Calculated properties

- uncharged aqueous species [Pt(C$_{3}$H$_{4}$N$_{2}$)(OH)$_{4}$(H$_{2}$O)], octahedral, singlet, ligand bound by 1 ring N, protonated at ring N; ligand, in any protonation state: imidazole: ωB97M-V/SMD//B3LYP-D4 with no outer waters Pt–N(ring) WBI 0.40, lowest Pt–OH Wiberg bond index 0.46, highest Wiberg bond index (WBI) between Pt and a hydroxide ligand 0.61, WBI(Pt–OH₂) 0.27